LaAuTi2O6 (P4/mmm) by MACE-MPA-0 (machine-learned potential) -> polycrystalline shear modulus in the Voigt-Reuss-Hill approximation 57.85 GPa, modulus of elasticity (Hill average) 158.0 GPa, C11 320.2 GPa, C12 114.1 GPa, C13 152.3 GPa, C33 287.3 GPa
ZrPN3 (Amm2) by PBEsol -> polycrystalline shear modulus in the Voigt-Reuss-Hill approximation 57.78 GPa, modulus of elasticity (Hill average) 155.7 GPa, Poisson's ratio ν_H in the Hill approximation 0.347, v_L (polycrystal) 8.104 km/s, shear sound speed (polycrystalline) 3.920 km/s
Ga3ScO6 (R3) by MACE-MPA-0 (machine-learned potential) -> polycrystalline shear modulus in the Voigt-Reuss-Hill approximation 74.69 GPa, modulus of elasticity (Hill average) 197.0 GPa, C11 317.4 GPa, C12 155.6 GPa, C13 108.8 GPa, C33 265.7 GPa
TaMoO4 (P-421m) by PET-OMat-S (machine-learned potential) (remark: doubtful: it relaxed to a cell whose proportions differ from the given one's by over 8%) -> polycrystalline shear modulus in the Voigt-Reuss-Hill approximation 86.40 GPa, modulus of elasticity (Hill average) 227.2 GPa, C11 261.4 GPa, C12 183.9 GPa, C13 146.9 GPa, C33 368.1 GPa